Simulation summary

Within PBEsol on r2SCAN geometries, an extra Zn atom in borosilicate glass with four B to 15 Si (Fermi level at mid-gap) (remark: not checked against measurements; the glass is a bond-switching model; no lower charge was tried) is found to have an equilibrium charge state of 0.00 e.